An ordered monolayer of the alkyne C12H5F17 (R-C≡CH → RCC* + ½ H2, R = 1H,1H,2H,2H-perfluorodecyl) on clean gold (111) surface (2.75 molecules per nm², 1 per cell) was studied in BEEF-vdW on rev-vdW-DF2 geometries (remark: not checked against measurements; without the herringbone reconstruction), where its ΔE_rxn per molecule (vs uncoated surface + gas, negative if favourable) equals -0.10 eV and its bare-substrate work function equals 5.37 eV.
An ordered monolayer of the sulfonic acid C6H6O3S (R-SO3H → RSO3* + H*, R = phenyl, H* on a surface anion) on bare tetragonal SrTiO3(001), SrO-ended (4.95 molecules per nm², 3 per cell) was studied in r²SCAN+rVV10 on rev-vdW-DF2 geometries (remark: not checked against measurements; includes a rearrangement of the surface), where its ΔE_rxn per molecule (vs uncoated surface + gas, negative if favourable) equals -2.97 eV.
Within r²SCAN+rVV10 on rev-vdW-DF2 geometries, an ordered monolayer of the sulfonic acid C10H5F17O3S (R-SO3H → RSO3* + H*, R = 1H,1H,2H,2H-perfluorodecyl, H* on a surface anion) on bare monoclinic ZrO2(001) (2.48 molecules per nm², 2 per cell) (remark: not checked against measurements; the surface may rebuild to a lower form; includes a rearrangement of the surface) is found to have a ΔE_rxn per molecule (vs uncoated surface + gas, negative if favourable) of -3.94 eV.
Within BEEF-vdW on rev-vdW-DF2 geometries, an ordered monolayer of the phosphonic acid C10H6F17O3P (R-PO(OH)2 → RPO3H* + H*, R = 1H,1H,2H,2H-perfluorodecyl, H* on a surface anion) on bare (10-10)-oriented AlN surface (2.59 molecules per nm², 2 per cell) (remark: not checked against measurements; protons moved, so the layer isn't quite the equation's product) is found to have a ΔE_rxn per molecule (vs uncoated surface + gas, negative if favourable) of -6.90 eV.
An ordered monolayer of the carboxylic acid C8H8O2 (R-COOH → RCOO* + ½ H2, R = benzyl) on clean tantalum (110) surface (4.35 molecules per nm², 2 per cell) was studied in BEEF-vdW on rev-vdW-DF2 geometries (remark: not checked against measurements; a carboxylate has bent over, and binds through its carbon too), where its ΔE_rxn per molecule (vs uncoated surface + gas, negative if favourable) equals -2.98 eV.
An ordered monolayer of the alcohol C8H18O (R-OH → RO* + H*, R = octyl, H* on a surface anion) on clean (1-102) facet of α-phase Al2O3 (2.74 molecules per nm², 2 per cell) was studied in BEEF-vdW on rev-vdW-DF2 geometries (remark: not checked against measurements), where its ΔE_rxn per molecule (vs uncoated surface + gas, negative if favourable) equals -1.92 eV.
Within r²SCAN+rVV10 on rev-vdW-DF2 geometries, an ordered monolayer of the amine C6H7N (R-NH2 → RNH2*, R = phenyl) on clean titanium (0001) surface (4.49 molecules per nm², 2 per cell) (remark: not checked against measurements; r2SCAN+rVV10's magnetism here may be an artefact; not every molecule is bonded to the surface; a ring has leant over, and binds through its carbons; without spin, though the layer may be magnetic) is found to have a ΔE_rxn per molecule (vs uncoated surface + gas, negative if favourable) of -2.47 eV.
Within r²SCAN+rVV10 on rev-vdW-DF2 geometries, an ordered monolayer of the phosphonic acid C4H11O3P (R-PO(OH)2 → RPO3H* + ½ H2, R = butyl) on bare Pd(111) (4.36 molecules per nm², 2 per cell) (remark: not checked against measurements; r2SCAN+rVV10's magnetism here may be an artefact) is found to have a ΔE_rxn per molecule (vs uncoated surface + gas, negative if favourable) of -1.44 eV and a bare-substrate work function of 5.34 eV.